PBEsol gives Ag3Cu3In2 (space group Pmm2, No. 25) (remark: doubtful) a lattice constant a of 2.912 Å, a lattice constant b of 8.519 Å, a lattice constant c of 5.333 Å, a mean distance to the nearest neighbour of 2.658 Å and a mean distance from Cu to its 10 nearest neighbours of 2.735 Å.

LDA predicts that cupric oxide (space group P42/mmc, No. 131) has a lattice constant a of 2.859 Å and a lattice constant c of 5.058 Å.

PBEsol predicts that N substituting for O (site 2 of 3) in SnSi2O6 (space group C2) (1 in 24) has a lattice constant a of 9.404 Å, a lattice constant b of 4.876 Å, a lattice constant c of 5.506 Å, a mean distance from the doped site to its 2 nearest neighbours of 1.771 Å and a change in volume per atom of -2.422 %.

PBEsol gives an I dopant on a Se site in yttrium monoselenide (space group I4/mmm, No. 139) (under -2.4% of biaxial strain in the (001) plane, 1 in 16) a lattice constant a of 3.928 Å, a lattice constant c of 5.748 Å, a mean distance from the doped site to its 6 nearest neighbours of 2.963 Å and a change in volume per atom of 0.514 %.

PBEsol predicts that a P dopant on a C site (next to 6 Mo) in C4Mo3W (space group P-6m2, No. 187) (1 in 12) has a lattice constant a of 5.848 Å, a lattice constant c of 2.848 Å, a mean distance from the doped site to its 6 nearest neighbours of 2.296 Å and a change in volume per atom of 3.248 %.

PBE gives a N dopant on a S site (site 3 of 3) in aluminum sulfide (space group Cc, No. 9) (1 in 18) a lattice constant a of 11.40 Å, a lattice constant b of 6.494 Å, a lattice constant c of 7.047 Å, a mean distance from the doped site to its 2 nearest neighbours of 1.802 Å and a change in volume per atom of -1.383 %.

PBEsol predicts that zinc-blende indium arsenide has a lattice constant a of 6.078 Å. Experiment gives it a = 6.05 Å (zinc blende).

PBE+D3(BJ) gives W2Mo2Se7Te (space group Pm) a lattice constant a of 6.707 Å, a lattice constant b of 3.307 Å, a lattice constant c of 11.46 Å, a density of 8.444 g/cm³, a mean distance to the nearest neighbour of 2.543 Å and a β of the conventional cell of 106.4 °.

PBEsol predicts that an Ag dopant on a Mg site (site 1 of 3) in FH7Mg4 (space group Amm2, No. 38) (1 in 8) has a lattice constant a of 5.927 Å, a lattice constant b of 6.415 Å, a lattice constant c of 6.618 Å, a mean distance from the doped site to its 6 nearest neighbours of 1.926 Å and a change in volume per atom of 2.779 %.

r²SCAN gives a sheet of niobium disulfide a lattice constant a of 3.353 Å, a mean distance to the nearest neighbour of 2.480 Å, a height between the outermost atoms of 3.100 Å and a mean distance from Nb to its 6 nearest neighbours of 2.480 Å.

PBEsol predicts that Ag2PdSn (space group Pmn21, No. 31) has a lattice constant a of 4.678 Å, a lattice constant b of 4.926 Å, a lattice constant c of 5.954 Å, a density of 10.67 g/cm³, a mean distance to the nearest neighbour of 2.829 Å and a shortest distance between two atoms of 2.820 Å.

r2SCAN+rVV10 predicts that an In dopant on a Ge site (site 2 of 3) in BrGe3I5 (space group P3m1, No. 156) (16.7% In) has a lattice constant a of 4.197 Å, a lattice constant c of 20.58 Å, a mean distance from the doped site to its 6 nearest neighbours of 3.093 Å and a change in volume per atom of 0.928 %.

PBEsol gives AlGaO3 (space group Cm, No. 8) a lattice constant a of 12.07 Å, a lattice constant b of 2.981 Å, a lattice constant c of 5.720 Å, a density of 4.811 g/cm³, a mean distance to the nearest neighbour of 1.826 Å and a mean distance from Al to its 4 nearest neighbours of 1.843 Å.

PBE+D3(BJ) gives In2SeS (space group Cm) a lattice constant a of 16.46 Å, a lattice constant b of 3.948 Å, a lattice constant c of 12.28 Å, a density of 5.143 g/cm³, a mean distance to the nearest neighbour of 2.572 Å and a β of the conventional cell of 124.2 °.

r²SCAN gives ScTaO4 (space group Cmc21) a lattice constant a of 3.734 Å, a lattice constant b of 15.64 Å, a lattice constant c of 5.219 Å, a density of 6.317 g/cm³, a mean distance to the nearest neighbour of 1.957 Å and a mean distance from Sc to its 7 nearest neighbours of 2.260 Å.

PBE gives a Cl dopant on an O site (next to 3 Mg and 2 Zn) in MgO2Zn (space group P-6m2, No. 187) (1 in 16) a lattice constant a of 3.569 Å, a lattice constant c of 4.437 Å, a mean distance from the doped site to its 5 nearest neighbours of 2.373 Å and a change in volume per atom of 5.668 %.

PBE gives MgO3Zn2 (space group P3m1, No. 156) a lattice constant a of 3.268 Å, a lattice constant c of 7.965 Å, a density of 4.578 g/cm³, a mean distance to the nearest neighbour of 1.993 Å and a shortest distance between two atoms of 1.986 Å.

LDA gives GeO8Si3 (space group C2, No. 5) a lattice constant a of 6.932 Å, a lattice constant b of 6.920 Å and a lattice constant c of 6.811 Å.

r²SCAN gives MgZn (space group Amm2, No. 38) a lattice constant a of 4.464 Å, a lattice constant b of 3.019 Å, a lattice constant c of 5.334 Å, a density of 4.144 g/cm³, a mean distance to the nearest neighbour of 2.843 Å and a mean distance from Zn to its 12 nearest neighbours of 2.946 Å.

LDA predicts that a Cd dopant on an Ag site (next to 4 Au and 4 Pd) in Ag2Au2PdSb (space group P-4m2, No. 115) (25% Cd) has a lattice constant a of 4.089 Å, a lattice constant c of 7.230 Å, a mean distance from the doped site to its 8 nearest neighbours of 2.809 Å and a change in volume per atom of 1.065 %.

PBEsol predicts that a Ge dopant on a Sb site in AlAs2Ga2Sb (space group Pmn21, No. 31) (1 in 4) has a lattice constant a of 4.018 Å, a lattice constant b of 12.31 Å, a lattice constant c of 5.867 Å, a mean distance from the doped site to its 4 nearest neighbours of 2.469 Å and a change in volume per atom of -1.881 %.

PBE gives P substituting for Se (next to 2 Cd and 2 Hg) in Cd3HgS2Se2 (space group Pmm2) (1 in 8) a lattice constant a of 4.269 Å, a lattice constant b of 8.525 Å, a lattice constant c of 6.122 Å, a mean distance from the doped site to its 4 nearest neighbours of 2.504 Å and a change in volume per atom of -1.008 %.

PBEsol predicts that GeSiSn2 (space group R3m, No. 160) has a lattice constant a of 4.246 Å, a lattice constant c of 21.32 Å, a density of 5.060 g/cm³, a mean distance to the nearest neighbour of 2.578 Å and a shortest distance between two atoms other than H of 2.543 Å.

PBE gives anti-rutile dititanium nitride a lattice constant a of 4.954 Å and a lattice constant c of 3.035 Å. Experimentally, Ti2N (P42/mnm) has a = 4.945, c = 3.034 Å (rutile).